{"formula": "m-hafnium oxide", "case": "W_Hf-O_i associate, charge +1, spin 1/2, about C1 symmetry, nucleus: O with 3 Hf at 2.03 to 2.17 Å, 2.58 Å from the atom with the most spin", "xc": "PBEsol on HSE06 geometries", "remark": "this charge is never the stable one; the sign means little, as η is near 1", "quadrupole coupling eQVzz/h of ¹⁷O [MHz]": 0.55}
{"formula": "Sc/H co-doped o-HfO2 (nonpolar Pbcn, Sc on 3.12% of cation sites, H on 1.56% of anion sites)", "case": "stress-free, one quasi-random Hf31ScO63H cell", "xc": "r2SCAN+rVV10", "effective coordination number of Sc": 5.8, "mean bond length of Sc [Å]": 2.096, "effective coordination number of Hf": 5.8, "mean bond length of Hf [Å]": 2.080, "effective coordination number of O": 2.9, "mean bond length of O [Å]": 2.079}
{"formula": "CO adsorbed on Si-terminated NiSi2(111) precovered with 15.6 Ni per nm²", "case": "1.15 nm² cell", "xc": "rev-vdW-DF2", "net Bader charge on the adsorbate [e]": -0.18, "work function change on adsorption [eV]": 0.11, "highest harmonic wavenumber of the adsorbate [cm-1]": 2017}
{"formula": "hydroxylated α-Al2O3 (0001) facet with bridge-bonded OH at a surface concentration of 15.3/nm²", "case": "C atom (in a molecule with no bond to the surface; bonded to 3 H and C) of intact adsorbed butanal, coverage 0.73 per nm²", "xc": "r2SCAN ΔSCF on r2SCAN+rVV10 geometries", "core-level C 1s binding energy (from the vacuum level of the adsorbate-free surface, calibrated to one measured line) [eV]": 289.81}
{"formula": "bare Rh(111)", "case": "band of the antisymmetric C-H stretch of CH2 bonded to C and Rh (one mode per cell) at the reacting site after the step ZnEt2 → ZnEt* + Et*, 1.0 nm² cell", "xc": "rev-vdW-DF2", "remark": "the product may have lower forms", "mean length of the stretching bonds [Å]": 1.104}
{"formula": "SiO2 on Si0.75Ge0.25(001) with the in-plane lattice parameter of the Si0.75Ge0.25 fixed to that of Si", "case": "Si dangling bond (backed by two Si and one Ge, a model of the Pb1 centre) with B in place of the Si near the interface, 1.0 Å into the Si0.75Ge0.25 from interface 1", "xc": "HSE06", "remark": "one site in one model; this method missed its lab check", "isotropic B-11 hyperfine coupling of the atom with the most spin (charge state -1) [MHz]": 59.6}
{"formula": "ZnInGaO4", "sg": "R3m", "case": "As on O's site, ordered model, (1 Ga + 3 Zn)-coordinated O site, charge -1", "xc": "PBEsol", "remark": "its small supercell probably lowers the symmetry", "on-site force constant of As (softest direction) [eV/Å²]": 14.2, "on-site force constant of As (intermediate direction) [eV/Å²]": 15.9, "on-site force constant of As (stiffest direction) [eV/Å²]": 16.1}
{"formula": "4H-SiC", "sg": "P63mc", "case": "N on C's site next to P on Si's site, 4H polytype, charge 0, Cs symmetry", "xc": "RPBE at r2SCAN's lattice", "mean distance from P to 3 C neighbours (for the defect's P) [Å]": 1.806, "mean distance from N to 3 Si neighbours (for the defect's N) [Å]": 1.790}
{"formula": "monoclinic ZrO2", "sg": "P21/c", "case": "Al on Zr's site next to Y on Zr's site, charge -1, spin 1/2, about C1 symmetry, nucleus: Zr with 7 O at 2.05 to 2.28 Å, 6.76 Å from the atom with the most spin", "xc": "HSE06", "remark": "this charge is never the stable one", "quadrupole coupling eQVzz/h of ⁹¹Zr [MHz]": -24.0, "field-gradient asymmetry η": 0.11, "net spin on the atom (in its Voronoi cell) [electrons]": 0.000}
{"formula": "N on O's site near the interface of amorphous Al2O3 on amorphous InGaZn4O7", "case": "5.2 Å into the amorphous Al2O3 from interface 1, at a site bonded to 3 Al", "xc": "TASK", "remark": "one site in one model; the same calculation in HSE06 missed its lab check", "effective correlation energy U (charge 0) [eV]": 0.25}
{"formula": "amorphous In-Ga-Zn oxide (In:Ga:Zn = 1:2:1)", "case": "Zn atom (bonded to 4 O; 2.55 Å from the defect) at interstitial H (charge +1; as a hydroxyl; nearest metals Ga at 2.4 Å, Zn at 2.6 Å, Ga at 2.7 Å, Ga at 3.3 Å and In at 3.4 Å)", "xc": "HSE06 on r2SCAN geometries", "remark": "such values missed their lab check; a learned potential made the glass", "quadrupole coupling C_Q of ⁶⁷Zn [MHz]": -10.7}
{"formula": "zinc-blende GaAs", "sg": "F-43m", "case": "Se on As's site next to interstitial H, charge +1, spin 1/2, about C3v symmetry, nucleus: As with 4 Ga at 2.42 to 2.46 Å, 3.63 Å from the atom with the most spin, mean of 3 alike", "xc": "r2SCAN on HSE06 geometries", "remark": "this charge is never the stable one", "quadrupole coupling eQVzz/h of ⁷⁵As [MHz]": 13.4, "net spin on the atom (in its Voronoi cell) [electrons]": 0.007}
{"formula": "hydroxyl-terminated hexagonal La2O3(0001) with a surface OH density of 10.0 nm⁻²", "case": "band of the O-H stretch of hydrogen-bonded OH bonded to Hf and two La (one mode per cell) at the reacting site before the step O-HfCl3* + H2O → O-HfCl2(OH)* + HCl (earlier: HfCl4 binds at O-H and loses Cl as HCl), 1.2 nm² cell", "xc": "rev-vdW-DF2", "remark": "one of several forms of this termination", "mean length of the stretching bonds [Å]": 0.986}
{"formula": "ZrSiO4 (zirconium silicate)", "sg": "I4_1/amd, #141", "case": "P_Si, charge -2, spin 1/2, about C1 symmetry, nucleus: Si with 4 O at 1.66 to 1.74 Å and 1 P at 2.45 Å, 2.45 Å from the atom with the most spin", "xc": "DD-PBE0 on HSE06 geometries", "remark": "this charge is never the stable one; the isotropic part lacks core polarization", "isotropic ²⁹Si hyperfine coupling a [MHz]": -40.2, "axial ²⁹Si hyperfine coupling b (A∥ = a + 2b) [MHz]": -4.63}
{"formula": "ZrS2/In2Te3 heterobilayer with polar α-In2Se3-type In2Te3", "case": "2×2 on √3×√3 cells, rotated by 30°, the polar layer strained to fit, the polar layer's dipole away from ZrS2, which lies on its sixfold side", "xc": "optB86b-vdW", "remark": "not checked against measurements", "electrostatic potential step (vacuum above minus below) [V]": -1.150}
{"formula": "extra hydrogen atom in an interstitial position near the SiO2/SiC(1-100) boundary (4H polytype)", "case": "5.6 Å into the amorphous SiO2 from interface 2, bonded to 1 O at charge +1, bonded to 1 O at charge -1, Fermi level at the VBM of 4H-SiC, against H2 molecules", "xc": "HISS", "remark": "one site in one model; includes a wider rearrangement of the stack; its rebonding leaves an atom further out short of a bond; involves a charge that breaks a bond of the interface's own; the H stays a proton, with its electrons on the stack's own atoms; not converged with the cell's size; its depth differs with its charge; not checked against measurements", "formation energy (charge -1) [eV]": 2.18}
{"formula": "gaseous TaCl4(OMe)", "case": "name: tetrachloro(methoxo)tantalum", "xc": "binary-encounter-Bethe (BEB) theory on G0W0 levels//ωB97X-D3(BJ)", "remark": "not checked against measurements", "electron-impact ionization rate coefficient (Maxwellian electrons, kT = 2 eV) [m³/s]": 3.9e-16, "electron-impact ionization rate coefficient (Maxwellian electrons, kT = 3 eV) [m³/s]": 3.9e-15, "electron-impact ionization rate coefficient (Maxwellian electrons, kT = 5 eV) [m³/s]": 2.8e-14, "electron-impact ionization rate coefficient (Maxwellian electrons, kT = 10 eV) [m³/s]": 1.6e-13}
{"formula": "SiH(CH3)3 adsorbed on the Mo(110) surface precovered with 7.1 × 10^14 CH3/cm²", "case": "1.12 nm² cell", "xc": "optB88-vdW//rev-vdW-DF2", "remark": "the same calculation in rev-vdW-DF2 missed its lab check on clean surfaces", "adsorption energy (negative if bound) [eV]": -0.45}
{"formula": "GaP (gallium phosphide)", "case": "I_P, with the pure elements as reservoirs", "xc": "HSE06", "remark": "not checked against measurements", "formation energy with Fermi level in mid gap [eV]": 2.53, "most stable charge with Fermi level in mid gap [e]": 2, "formation energy with Fermi level at valence band top (charge +2) [eV]": 0.27, "formation energy with Fermi level at valence band top (charge +1) [eV]": 2.02, "formation energy with Fermi level at valence band top (charge 0) [eV]": 3.82}
{"formula": "SiO2 on Si0.5Ge0.5(001) with the in-plane lattice parameter of the Si0.5Ge0.5 fixed to that of Si", "case": "Si dangling bond (backed by two Si and one Ge, a centre of the Pb family) with added F near the interface, 0.9 Å into the Si0.5Ge0.5 from interface 1", "xc": "r²SCAN", "remark": "one site in one model; the site was built around H, so may be tight; a lower structure may be missing; not checked against measurements", "binding energy (positive if bound) relative to a free F atom (charge 0 before and after) [eV]": 5.75, "binding energy (positive if bound) relative to a free F atom (Fermi level at the VBM of Si0.5Ge0.5) [eV]": 5.75, "binding energy (positive if bound) relative to a free F atom (Fermi level at mid-gap of Si0.5Ge0.5) [eV]": 5.64, "binding energy (positive if bound) relative to a free F atom (Fermi level at the CBM of Si0.5Ge0.5) [eV]": 5.43}
{"formula": "amorphous mixed oxide of indium, gallium and zinc in the atomic proportions 3:2:1", "case": "Ga atom (bonded to 4 O; to 5 O without the defect; 3.00 Å from the defect) at interstitial H (charge -1; as a hydroxyl; nearest metals Ga at 2.4 Å, In at 2.7 Å, Ga at 2.8 Å, Ga at 3.0 Å and Ga at 3.0 Å)", "xc": "r²SCAN", "remark": "not checked against measurements; a learned potential made the glass; metals trap two of the electrons, and in HSE06 such forms are almost never as stable as charge +1; without the cell's charged background, about 0.2 eV higher per unit of positive charge; with the core hole its sign may differ", "initial-state Ga 1s binding-energy shift (relative to its element's mean in the defect-free film) [eV]": -0.23, "initial-state Ga 1s binding-energy shift (relative to the same atom without the defect) [eV]": 0.01}
{"formula": "P21/c ZrO2 with 6.25% of the cations replaced by Ba and 12.5% by Nb", "case": "stress-free, one quasi-random Zr26Nb4Ba2O64 cell", "xc": "r2SCAN+rVV10", "effective coordination number of Nb": 6.2, "mean bond length of Nb [Å]": 2.030, "effective coordination number of Zr": 6.6, "mean bond length of Zr [Å]": 2.142, "effective coordination number of Ba": 6.8, "mean bond length of Ba [Å]": 2.499}
{"formula": "polar orthorhombic (Pca21) ZrO2 with Ce on 12.5% of the cation sites", "case": "(001) film at 0% biaxial strain, one quasi-random Zr28Ce4O64 cell, uniform polarization reversal with oxygen crossing the cation planes, through Pbcm", "xc": "r²SCAN", "remark": "not checked against measurements", "switching barrier [meV per formula unit]": 145.2, "energy of the reversed state relative to the start, with the dopants left in place [meV per formula unit]": -0.2, "spontaneous polarization (half the charge switched along c) [μC/cm²]": 72.2}
{"formula": "gas-phase ion-pair formation e⁻ + GeH(NMe2)2 → GeH(NMe2)⁻ + NMe2⁺ (rearranged) + e⁻", "xc": "r2SCAN-D4//ωB97X-D3(BJ)", "remark": "not checked against measurements", "thermochemical threshold energy at 0 K [eV]": 6.85}